First-principles data

| formula | symmetry | case | method | result |
|---|---|---|---|---|
| AuGa2 | Fm-3m | (111) surface, 10.5 Å film | PBEsol | average nearest-neighbor distance ⟨dNN⟩ 2.628 Å; film thickness (nucleus to nucleus) 8.710 Å; closest atom–atom distance 2.608 Å |
| PbSn3O4 | Pmm2, orthorhombic | two-dimensional crystal, 2L | PBE+D3(BJ) | average nearest-neighbor distance ⟨dNN⟩ 2.227 Å; thickness between the outermost atoms 7.335 Å; average interlayer distance d 4.908 Å |
| Ni2InSb | Pmn21 | (010) surface, 12.2 Å film | PBEsol | average nearest-neighbor distance ⟨dNN⟩ 2.521 Å; film thickness (nucleus to nucleus) 11.45 Å; closest atom–atom distance 2.439 Å |
| Na2HgO2 | I4/mmm, tetragonal | (110) surface, film thickness 4.9 Å | PBE | average nearest-neighbor distance ⟨dNN⟩ 2.140 Å; film thickness (nucleus to nucleus) 2.606 Å; closest atom–atom distance 2.011 Å |
| hexagonal tungsten trioxide | P6/mmm, hexagonal | (11-20) surface, film thickness 4.9 Å | PBEsol | average nearest-neighbor distance ⟨dNN⟩ 1.820 Å; film thickness (nucleus to nucleus) 5.112 Å; closest atom–atom distance 1.742 Å |
| Ga2GeTe | R3m, rhombohedral | (11-20) surface, film thickness 4.2 Å | LDA | average nearest-neighbor distance ⟨dNN⟩ 2.468 Å; film thickness (nucleus to nucleus) 2.986 Å; closest atom–atom distance 2.420 Å |
| Mg5ZnO6 | C2/m, monoclinic | (100) surface, film thickness 6.4 Å | PBE | average nearest-neighbor distance ⟨dNN⟩ 2.115 Å; film thickness (nucleus to nucleus) 4.376 Å; closest atom–atom distance 2.096 Å |
| BiVC2 | P63mc | sheet, 3 layers | PBE+D3(BJ) | average nearest-neighbor distance ⟨dNN⟩ 2.023 Å; thickness between the outermost atoms 17.16 Å; average interlayer distance d 6.853 Å |
| pyrite-type rhodium diselenide | - | (001) surface, film thickness 12.2 Å | PBE | average nearest-neighbor distance ⟨dNN⟩ 2.485 Å; film thickness (nucleus to nucleus) 10.62 Å; closest atom–atom distance 2.465 Å |
| orthorhombic barium chloride | - | (001) surface, film thickness 9.4 Å | PBEsol | average nearest-neighbor distance ⟨dNN⟩ 3.025 Å; film thickness (nucleus to nucleus) 7.945 Å; closest atom–atom distance 2.996 Å |
| delta-titanium nitride | - | (001) surface, film thickness 4.2 Å | PBEsol | average nearest-neighbor distance ⟨dNN⟩ 2.032 Å; film thickness (nucleus to nucleus) 2.159 Å; closest atom–atom distance 2.032 Å |
| AuSb2 | Pa-3 | (001) surface, 6.8 Å film | PBE | average nearest-neighbor distance ⟨dNN⟩ 2.752 Å; film thickness (nucleus to nucleus) 4.988 Å; closest atom–atom distance 2.749 Å |
| rutile VO2 | P42/mnm | (001) surface, 7.1 Å film | PBE | average nearest-neighbor distance ⟨dNN⟩ 1.833 Å; film thickness (nucleus to nucleus) 5.657 Å; closest atom–atom distance 1.765 Å |
| zinc-blende HgSe | F-43m | (110) surface, 17.4 Å film | r2SCAN | average nearest-neighbor distance ⟨dNN⟩ 2.611 Å; film thickness (nucleus to nucleus) 15.71 Å; closest atom–atom distance 2.604 Å |
| CsCl-type IrGa | Pm-3m, cubic | (110) surface, film thickness 10.8 Å | PBE | average nearest-neighbor distance ⟨dNN⟩ 2.588 Å; film thickness (nucleus to nucleus) 9.101 Å; closest atom–atom distance 2.531 Å |
| Ni2GeSi | P21 | (100) surface, 9.3 Å film | PBE | average nearest-neighbor distance ⟨dNN⟩ 2.353 Å; film thickness (nucleus to nucleus) 8.181 Å; closest atom–atom distance 2.270 Å |
| SnGeS2Se2 | Pm, monoclinic | two-dimensional crystal, 3L | PBE+D3(BJ) | average nearest-neighbor distance ⟨dNN⟩ 2.524 Å; thickness between the outermost atoms 14.79 Å; average interlayer distance d 5.880 Å |
| CdHgSe2 | Pmn2_1, orthorhombic | (110) surface, film thickness 11.4 Å | PBE | average nearest-neighbor distance ⟨dNN⟩ 2.634 Å; film thickness (nucleus to nucleus) 9.395 Å; closest atom–atom distance 2.564 Å |
| Ga4Te2SeS | Cm, monoclinic | two-dimensional crystal, thickness 1 layer | PBE+D3(BJ) | average nearest-neighbor distance ⟨dNN⟩ 2.482 Å; thickness between the outermost atoms 5.215 Å; unit-cell parameter a 3.896 Å; unit-cell edge length b 6.693 Å |
| B1 zirconium nitride | - | (110) surface, film thickness 4.8 Å | PBEsol | average nearest-neighbor distance ⟨dNN⟩ 2.208 Å; film thickness (nucleus to nucleus) 3.080 Å; closest atom–atom distance 2.189 Å |
| hafnium titanate (HfTiO4) | I4_1/amd, tetragonal | (110) surface, film thickness 9.6 Å | PBE | average nearest-neighbor distance ⟨dNN⟩ 1.870 Å; film thickness (nucleus to nucleus) 9.173 Å; closest atom–atom distance 1.796 Å |
| WMo2 | P-3m1, trigonal | (11-20) surface, film thickness 11.2 Å | PBE | average nearest-neighbor distance ⟨dNN⟩ 2.678 Å; film thickness (nucleus to nucleus) 8.798 Å; closest atom–atom distance 2.657 Å |
| BaAl2P2 | P6_3/mmc, hexagonal | (11-20) surface, film thickness 6.0 Å | PBE | average nearest-neighbor distance ⟨dNN⟩ 2.508 Å; film thickness (nucleus to nucleus) 4.741 Å; closest atom–atom distance 2.332 Å |
| GaAlN2 | R-3m | (11-20) surface, 8.9 Å film | PBE | average nearest-neighbor distance ⟨dNN⟩ 1.971 Å; film thickness (nucleus to nucleus) 7.292 Å; closest atom–atom distance 1.918 Å |
| CuPt-ordered AlGaAs2 | - | (11-20) surface, film thickness 10.2 Å | PBE | average nearest-neighbor distance ⟨dNN⟩ 2.472 Å; film thickness (nucleus to nucleus) 8.621 Å; closest atom–atom distance 2.445 Å |
| ScNb | P-6m2 | (11-20) surface, 4.6 Å film | PBE | average nearest-neighbor distance ⟨dNN⟩ 2.788 Å; film thickness (nucleus to nucleus) 3.239 Å; closest atom–atom distance 2.486 Å |
| Sn4SSe2Te | Pm, monoclinic | two-dimensional crystal, thickness 1 layer | rev-vdW-DF2 | average nearest-neighbor distance ⟨dNN⟩ 2.755 Å; thickness between the outermost atoms 8.528 Å; unit-cell parameter a 4.243 Å; unit-cell edge length b 4.550 Å |
| Ge2SiC3 | Cm, monoclinic | (010) surface, film thickness 6.4 Å | PBE | average nearest-neighbor distance ⟨dNN⟩ 1.717 Å; film thickness (nucleus to nucleus) 5.560 Å; closest atom–atom distance 1.308 Å |
| Ru2PAs | Pmc2_1, orthorhombic | (010) surface, film thickness 12.9 Å | PBE | average nearest-neighbor distance ⟨dNN⟩ 2.293 Å; film thickness (nucleus to nucleus) 11.68 Å; closest atom–atom distance 2.193 Å |
| orthorhombic palladium monogermanide | - | (001) surface, film thickness 6.2 Å | PBEsol | average nearest-neighbor distance ⟨dNN⟩ 2.473 Å; film thickness (nucleus to nucleus) 4.988 Å; closest atom–atom distance 2.462 Å |
| Al3InN4 | Cm, monoclinic | (010) surface, film thickness 8.0 Å | r2SCAN | average nearest-neighbor distance ⟨dNN⟩ 1.874 Å; film thickness (nucleus to nucleus) 6.769 Å; closest atom–atom distance 1.789 Å |
| GaAl4P4As | R3m, rhombohedral | (11-20) surface, film thickness 5.8 Å | r2SCAN | average nearest-neighbor distance ⟨dNN⟩ 2.346 Å; film thickness (nucleus to nucleus) 4.481 Å; closest atom–atom distance 2.314 Å |